First-principles data

Compound, Symmetry, Theory, Energy of formation [eV per atom]
MoH2Br6, P-1, r²SCAN+U+rVV10, -0.45
SrCaZn2Ga2, P-3m1, DFT-r2SCAN, -0.46
Ba2Cu2FeF12, P-1, r²SCAN+U, -2.87
BaAsN, C2/m, r²SCAN+rVV10, -0.85